L12 Rh3V(221) surface was studied in r2SCAN, where its work function equals 4.62 eV.